First-principles data

Q: What does transition-state theory on optB88-vdW//r²SCAN+rVV10 (no better than guessing on published processes) give for the initial uptake of bis(diethylamino)silane after the inhibitor (dimethylamino)trimethylsilane (100 Pa; a full layer wherever it stays) on clean W(110) vs. a-Si3N4, σ(NH2) = 4.3 nm⁻², σ(NH) = 4.3 nm⁻² (at 10 Pa precursor) (remark: r2SCAN+rVV10 missed its lab check on sticking probabilities; first steps on ideal surfaces, not a film's selectivity; one patch of a glass that a learned potential made; the slab has a lower form; this approach missed its lab check on selectivity; uptake on W(110) is rough)?
A: The orders of magnitude by which uptake on W(110) is faster than on Si3N4 at 150 °C is 5.8, the orders of magnitude by which uptake on W(110) is faster than on Si3N4 at 250 °C is 4.8 and the orders of magnitude by which uptake on W(110) is faster than on Si3N4 at 350 °C is 4.1.